First-principles data

1. V7Ru in I4/mmm, -3% uniaxial strain along [001]: PET-OMat-S (machine-learned potential) average volume per atom 13.2 A^3/atom
2. N4Rb2TiW in I-4, No. 82, (001) plane strained biaxially by +2%, remaining dimensions unchanged: LAK average electron effective mass 0.54 m0
3. C20H16Br2 in P-1, No. 2, pressure: 3 GPa: vdW-DF3-opt1 (remark: doubtful) mh* (harmonic average over directions) 2.574 m0
4. Ag2Mo in Cmcm, No. 63: PBEsol enthalpy of formation 0.55 eV per atom
5. AlInSe3 in Cmc21, No. 36, +3% equibiaxial strain in (010): PET-OMAD-S+D3(BJ) (machine-learned potential) E_strain 13.89 meV atom⁻¹, mean biaxial stress (tension positive) 2.988 GPa
6. Ga2O5Si in Pnma, No. 62, pressure: 6 GPa: r2SCAN lattice parameter a 7.746 angstrom, unit cell dimension b 5.908 angstrom, c-axis length 7.620 angstrom, mass density 4.715 g cm⁻³, mean nearest-neighbour distance 1.696 angstrom, shortest Si–neighbor distance in the first coordination shell 1.577 angstrom
7. Pt3S5Se5Sn2 in P3m1, No. 156, pressure: 4 GPa: HSE06+D3(BJ) calculated band gap 0.25 eV
8. RuCuP in F-43m: r2SCAN enthalpy of formation -0.29 eV per atom
9. Ag4Co3IrTe8 in R-3m, No. 166, -3% equibiaxial strain in (0001): HSE06 average volume per atom 24.6 A^3/atom
10. PSe5Zr4 in C2/m, No. 12: LDA (remark: doubtful: it includes the strain energy of another functional's geometry) enthalpy of formation -1.45 eV per atom
11. Al4As3In2Sb3 in P3m1, No. 156: PBEsol C44 25.30 GPa, Poisson's ratio from the Hill-averaged bulk and shear moduli 0.286, empirical Vickers hardness estimate 4.244 GPa, longitudinal acoustic velocity (polycrystalline average) 4.491 km/s, transverse elastic wave velocity in the polycrystal 2.459 km/s, Debye temperature from elastic constants 270.1 K
12. AgLaPbSe3 in P21/m, No. 11, in the BaLaAgSe3 lattice: PBEsol optical absorption threshold at 10 per micron 1.956 eV, spectral reflectance at 589 nm 41.45 %, n(589 nm) 4.454, k at 589 nm 0.827, n(193 nm) 1.334, k at 193 nm 1.737
13. AsP2SbY4 in Imma, No. 74, ordered, space group Imma, 62% unlike pairs: MACE-MPA-0 (machine-learned potential) average volume per atom 25.2 A^3/atom
14. Ir7Ni in Fm-3m, No. 225: r2SCAN bulk modulus 353 GPa
15. GeSi in R3m, No. 160: r2SCAN average volume per atom 21.3 A^3/atom
16. CoHf4 in Ibam, No. 72: BLYP near-Fermi-level density of states (DOS, window half-width ≈ 0.2 eV) 1.164 states/eV per atom